First-principles data

| Compound | Space group | Case | Method | Remark | Result |
|---|---|---|---|---|---|
| Sr2CaAg6 | - | (10-10) film, about 7 Å thick ({11-20} on the underlying hexagonal axes), with Cd for the outermost Ag | HSE | - | calculated energy gap 0.00 eV |
| Zr2Se | P63/mmc | Se-site Cl, site fraction 1/8 | MS-B86bl | - | density of states within about 0.4 eV of the Fermi energy 0.658 states/eV per atom |
| ScGeSe(100) surface | P4/nmm | 7.3 Å slab | r2SCAN+rVV10 | - | specific surface energy 0.98 J m-2 |
| orthorhombic perovskite lead zirconate | Pbam | - | N12 | doubtful: it includes the strain energy of another functional's geometry | heat of formation -2.48 eV atom⁻¹ |
| SnZnSeTe | - | neutral Se vacancy in a sheet, 36-atom cell | r²SCAN | doubtful | work function 4.67 eV |
| Ta13W3 | Amm2 | neutral W monovacancy (next to 7 Ta and 1 W), 32-atom supercell | GGA-PBEsol | - | density of states within about 0.4 eV of the Fermi energy 1.118 states/eV per atom |
| Ba4Co3NiGa8 | Cm | - | HSE | doubtful: it includes the strain energy of another functional's geometry | heat of formation -0.20 eV atom⁻¹ |
| Nb5Co4Ru2Pt | Imm2 | - | LDA | - | calculated energy gap 0.00 eV |
| NiGe | P6/mmm | (10-10) surface, 5.7 Å film | WC | - | work function 4.52 eV |
| Mg2Pt | I4/mcm | Al substituting for Mg, 1 in 16 | SevenNet-0 (machine-learned potential) | - | substitutional energy -0.35 eV |
| Fr5AuBr4 | I4/mmm | (100) surface, 5.2 Å film | PET-MAD-S 1.6 (machine-learned potential) | - | specific surface energy 0.14 J m-2 |
| PdPtIn2F12 | C2/m | - | r2SCAN+D3(BJ) | - | mass per unit volume 5.716 g cm⁻³; avg. NN distance rNN 1.982 Å; length of lattice vector a 10.73 Å; b-axis lattice constant 8.047 Å; unit-cell parameter c 5.229 Å; cell angle beta (conventional cell) 102.3 ° |
| Ta3Mo | P4/nmm | - | HSE | - | density of states within about 0.4 eV of the Fermi energy 0.921 states/eV per atom |
| Al4P2AsSb | Amm2 | As-site Se, site fraction 1/6 | r²SCAN | - | length of lattice vector a 4.026 Å; b-axis lattice constant 8.052 Å; unit-cell parameter c 11.44 Å; ⟨dNN⟩ (dopant site, 4-fold coordination) 2.574 Å; volume change per atom 0.022 % |
| Ti4Co7Ge6 | Im-3m | Ge-site In, site fraction 1/12 | r²SCAN | - | density of states within about 0.4 eV of the Fermi energy 0.693 states/eV per atom |
| NaLiSeO4(100) surface | I-4 | 7.9 Å slab | TASK | - | calculated lowest direct bandgap 6.115 eV |
| HgAl2SeTe3 | P1 | neutral Al monovacancy (site 1 of 2), 35-atom supercell, referenced to the pure elements | GGA-PBEsol | - | energy of formation 2.71 eV |
| InGa7Se6S2 | P3m1 | In-site Pb, site fraction 1/4 | r2SCAN+D3(BJ) | doubtful: the moment doesn't fit the electron count, so bands are partly filled on this k-mesh | net spin magnetization integrated over the cell 0.778 μ_B; largest atomic spin magnetic moment 0.160 μ_B |
| AgMnSe2 | P-3m1 | neutral Mn antisite on the Ag site, 36-atom supercell | GGA-PBEsol | - | density of states within about 0.4 eV of the Fermi energy 0.529 states/eV per atom; spin polarization near the Fermi level 30.29 %; net spin magnetization integrated over the cell 41.22 μ_B; largest atomic spin magnetic moment 4.271 μ_B |
| HfNbN2(110) surface | Pbcm | 8.0 Å slab | HISS+SOC | - | work function 3.53 eV |
| TaAl6 | - | (101) film, about 8 Å thick ({771} on the underlying cubic axes) | HSE | - | calculated energy gap 0.00 eV |
| NbWV2S5Te3 | Pm | - | SCAN+rVV10 | - | heat of formation -0.76 eV atom⁻¹ |
| columbite titanium dioxide | - | O-site H, site fraction 1/32 | r²SCAN | - | length of lattice vector a 4.549 Å; b-axis lattice constant 5.511 Å; unit-cell parameter c 4.908 Å; ⟨dNN⟩ (dopant site, 3-fold coordination) 2.094 Å; volume change per atom 0.320 % |
| In2GaAsSb2(100) surface | I-4m2 | 8.8 Å slab | MACE-MPA-0 (machine-learned potential) | - | specific surface energy 0.41 J m-2 |
| PdAl | P213 | - | PBEsol+SOC | - | density of states within about 0.4 eV of the Fermi energy 0.269 states/eV per atom |
| Y5Cu4Ga(110) surface | P4/mmm | 7.3 Å slab | PET-MAD-S 1.6 (machine-learned potential) | - | specific surface energy 1.07 J m-2 |
| 3C-BaOsO3 | - | neutral Os monovacancy, 35-atom supercell | LDA | - | density of states within about 0.4 eV of the Fermi energy 0.559 states/eV per atom; net spin magnetization integrated over the cell 0.000 μ_B; largest atomic spin magnetic moment 0.000 μ_B |
| MoNbSe4 | Pmma | - | rVV10 | - | volume per atom 22.1 A^3/atom |
| ScAlN2 | R3m | neutral N vacancy (next to 3 Al and 1 Sc), 32-atom cell, from the pure elements | HSE | doubtful: it includes the strain energy of another functional's geometry | energy of formation 4.60 eV |
| K2NaCuF6 | Fm-3m | - | TM | - | calculated largest energy gap near the Fermi level 4.543 eV; calculated occupied-unoccupied gap 1.460 eV |
| Ni4CuAl3 | P4/mmm | neutral Ni-on-Cu antisite, 32-atom cell | MS0 | - | density of states within about 0.4 eV of the Fermi energy 0.547 states/eV per atom |
| TlNbOBr4 | C2 | two-dimensional crystal, N = 2 layers | rVV10 | - | cleaving energy 0.32 J m-2 |